Computed values

| Formula | Case | Functional | ⟨q_Bader⟩ over 2 Ga atoms at 2.3 Å from the defect centre [e] | Bader charge of one Ga atom 2.4 Å from the defect center [e] | ⟨q_Bader⟩ over 2 Ga atoms at 2.6 Å from the defect centre [e] | Bader charge of one Ga atom 2.7 Å from the defect center [e] | ⟨q_Bader⟩ over 4 O atoms at 2.7 Å from the defect centre [e] | ⟨q_Bader⟩ over 2 O atoms at 3.4 Å from the defect centre [e] |
|---|---|---|---|---|---|---|---|---|
| monoclinic Ga2O3 | carbon atom occupying an oxygen lattice site neighboring a sulfur atom occupying an oxygen lattice site (C_O–S_O), defect charge 0, O site with CN = 3, host d(O–Ga) = 1.84–1.94 Å | DFT (r2SCAN) | 1.72 | 1.81 | 1.78 | 1.88 | -1.31 | -1.30 |